- melt-quenched amorphous silicon germanium titanium oxide (Ge/(Si+Ge+Ti) = 0.4, Ti/(Si+Ge+Ti) = 0.05): r2SCAN+rVV10 (remark: a learned potential made the glass) gravimetric density 2.889 g/cm^3, modulus of elasticity 57.2 GPa, average cation coordination 4.04, mean bond length 1.684 angstrom, energy of formation -2.47 eV/atom
- melt-quenched amorphous SiGeAlO$_x$ (Si:Ge:Al = 78:16:6): r²SCAN (remark: a learned potential made the glass) static dielectric constant 4.35
- melt-quenched amorphous AlMgLaO$_x$ (Al:Mg:La = 57:33:10): r2SCAN with HSE06's shift (remark: a learned potential made the glass) optical constant n at 633 nm 1.735
- amorphous In66Sn24Ge10 oxide: r2SCAN with HSE06's shift (remark: a learned potential made the glass) optical constant n at 633 nm 2.088
- melt-quenched amorphous ZrLaSiYO$_x$ (Zr:La:Si:Y = 39:22:20:19): r2SCAN with HSE06's shift (remark: a learned potential made the glass) calculated optical band gap E$_g$ from the Tauc plot 5.46 eV, optical constant n at 633 nm 1.998
- melt-quenched amorphous AlSiPO$_x$ (Al:Si:P = 37:34:29): r2SCAN+rVV10 (remark: a learned potential made the glass) gravimetric density 2.354 g/cm^3, modulus of elasticity 68.3 GPa, average cation coordination 4.08, mean bond length 1.649 angstrom, energy of formation -2.86 eV/atom
- amorphous Si20Te80: r2SCAN+D3 (remark: a learned potential made the glass) ΔE$_f$ 0.0500 eV/atom
- amorphous Al73Na27 oxide: r2SCAN with HSE06's shift (remark: a learned potential made the glass) calculated optical band gap E$_g$ from the Tauc plot 5.20 eV, optical constant n at 633 nm 1.590
- amorphous Hf79Al12Zr9 oxynitride with 21% N: r2SCAN with HSE06's shift (remark: a learned potential made the glass) calculated optical band gap E$_g$ from the Tauc plot 3.80 eV, optical constant n at 633 nm 2.245
- amorphous Hf49Si30Nb16Ta5 oxide: r2SCAN+rVV10 (remark: a learned potential made the glass) gravimetric density 6.155 g/cm^3, modulus of elasticity 105 GPa, average cation coordination 5.38, mean bond length 1.965 angstrom, energy of formation -3.27 eV/atom
- melt-quenched amorphous GaSe (atomic ratio Ga:Se = 25:75): r2SCAN+rVV10 (remark: a learned potential made the glass) gravimetric density 4.485 g/cm^3, modulus of elasticity 21.3 GPa, average CN 2.73, mean bond length 2.413 angstrom, energy of formation -0.329 eV/atom
- a-Ni–Mo–La–P (48 at.% Ni, 31 at.% Mo, 16 at.% La and 5 at.% P): r²SCAN (remark: a learned potential made the glass) gravimetric density 8.331 g/cm^3, average CN 11.4, mean bond length 2.788 angstrom, energy of formation -0.0540 eV/atom
- amorphous Sb23Ge15Se40Te22: r²SCAN (remark: a learned potential made the glass) static dielectric constant 23.0
- melt-quenched amorphous yttrium aluminum oxide (Y$_{0.81}$Al$_{0.19}$O$_{1.5}$): r2SCAN with HSE06's shift (remark: a learned potential made the glass) calculated optical band gap E$_g$ from the Tauc plot 5.47 eV, optical constant n at 633 nm 1.939
- melt-quenched amorphous InMgSnO$_x$ (In:Mg:Sn = 73:17:10): r2SCAN+rVV10 (remark: a learned potential made the glass) gravimetric density 6.398 g/cm^3, modulus of elasticity 115 GPa, average cation coordination 5.54, mean bond length 2.133 angstrom, energy of formation -1.93 eV/atom
- melt-quenched amorphous SnGaZnO$_x$ (Sn:Ga:Zn = 67:19:14): r2SCAN+rVV10 (remark: a learned potential made the glass) gravimetric density 6.359 g/cm^3, modulus of elasticity 128 GPa, average cation coordination 5.50, mean bond length 2.034 angstrom, energy of formation -1.78 eV/atom